a (110) superlattice of perovskite SrTiO3 and SrZrO3, 3 and 1 cation planes in turn, stress-free, space group P21, pseudocubic axes a ≤ b by PBEsol on r2SCAN+rVV10 geometries (remark: not checked against measurements) → mean Born effective charge of Zr along a 6.75 e, mean Born effective charge of Zr along b 6.72 e, mean Born effective charge of Zr along c 5.99 e, mean Born effective charge of O along a -3.06 e, mean Born effective charge of O along b -3.10 e, mean Born effective charge of O along c -2.83 e